Calculated properties

Crystal  Symmetry  Case  Functional  Remark  Calculated E$_{gap}$ [eV]  experiment
GeSb2Te4  R3m  -  r2SCAN+rVV10  -  0.2  -
PbSnOF$_{2}$  Pmmn, no. 59  -  HSE06@PBE  -  2.9  -
Cs2TlBiBr6  Fm-3m  -  HSE06  -  2.3  -
ordered CoGe$_{1.75}$Si$_{0.25}$  C2, no. 5  -1.5% uniaxial strain along [100]  RPBE  -  0.0  -
WN  I4/mmm  -  rev-vdW-DF2  -  0.0  -
Li$_{3}$TaSe$_{2}$Te$_{2}$  F$\bar{4}$3m, no. 216  -  r2SCAN  -  2.4  -
ordered MoSe$_{1.75}$S$_{0.25}$  -  two-dimensional crystal, +1% biaxial strain in its plane  PBE  -  1.5  -
Mg$_{6}$WSeO$_{12}$  R$\bar{3}$, no. 148  -  PBEsol  -  2.8  -
BaMgAsCl  P4/nmm, no. 129  -  RPBE  -  0.0  -
Rh$_{5}$B$_{4}$  P6$_{3}$/mmc, no. 194  -0.5% uniaxial strain along [11-20]  r2SCAN  -  0.0  -
cubic SrTiO3  Pm-3m  -0.8% uniaxial strain along [110]  GW (G₀W₀@PBE)  -  3.3  unstrained SrTiO3 (cubic perovskite, Pm-3m): band gap = 3.2 eV
KAlMo$_{2}$O$_{8}$ (potassium aluminum molybdate)  P$\bar{3}$m1, no. 164  +2.4% biaxial strain in the (0001) plane, other dimensions held  HSE06@PBE  -  5.6  -
PbSe2O5  P21/c  -  HSE06@PBE  -  4.5  -
Al (aluminum)  Fm$\bar{3}$m, no. 225  -  PBE+SOC  -  0.0  band gap = 0 eV (a metal, no gap)
MoWAl  I4mm, no. 107  -  LAK  -  0.0  -
PtSTe  P63mc  -  PBE+D3(BJ)  -  0.0  -
ordered Sn$_{0.5}$Ge$_{0.5}$O$_{2}$  P2/c, no. 13  -1.2% biaxial strain in the (100) plane  LDA  -  1.8  -
SnGeSi6  P-42m  -  B3PW91  -  1.2  -
ordered Cs1.5Rb0.5LiInCl6  R3m  -  HSE06@PBE  -  4.7  -
Sr$_{2}$ZrRuO$_{6}$  I4/m, no. 87  -4.5% biaxial strain in the (001) plane, other dimensions held  HSE06  doubtful: the run may have ended in a false, metastable or unconverged electronic or spin state  0.0  -
MgSnSiO$_{5}$  Amm2, no. 38  +2.4% uniaxial strain along [001], other dimensions held  r2SCAN  -  2.8  -
Ge$_{4}$SSe$_{2}$Te  Pm, no. 6  +2% biaxial strain in the (001) plane, other dimensions held  GW (G₀W₀@PBE)  -  1.1  -
Pb2Zr2N3I3  Pmm2  -  HSE06  -  0.0  -
Cs$_{3}$Cl$_{2}$Br  Immm, no. 71  -  HSE06  -  5.8  -